We ran LDA on Li2MgCd3Sc2Te8 [C2] (remark: doubtful: it includes the strain energy of another functional's geometry) and found that its excess enthalpy over a mechanical mixture of I-42m LiCd2ScTe4 and I-42m LiMg2ScTe4 is 0.117 meV atom⁻¹.